Computed values

- Hf2CuN3 in R-3m: HSE06 calculated VBM–CBM gap 2.39 eV
- AuLi3O in Pm-3m: r2SCANh calculated VBM–CBM gap 1.57 eV
- NpCaF5 in Cc: r²SCAN calculated VBM–CBM gap 2.07 eV
- CeRaF6 in R-3m: r²SCAN calculated VBM–CBM gap 3.30 eV
- Cu3SbI6 in P31m: HSE06 calculated VBM–CBM gap 2.07 eV
- sodium triborate in Cc: PBE calculated VBM–CBM gap 5.62 eV
- manganese(IV) oxyhydroxide in P-1: r2SCAN+U calculated VBM–CBM gap 2.52 eV
- TiAg2Se3 in Fmm2: HSE06+D3 calculated VBM–CBM gap 0.49 eV
- Cu2SiSe3 in Imm2: HSE06 calculated VBM–CBM gap 0.63 eV
- CdZn9 in P-6m2: r²SCAN calculated VBM–CBM gap 0.00 eV
- Li8SnAs in P6/mmm: PBE calculated VBM–CBM gap 0.00 eV
- silica in I213: r²SCAN calculated VBM–CBM gap 6.65 eV; vs measured: SiO2 (quartz, P3121): band gap = 9.0 eV (approximate)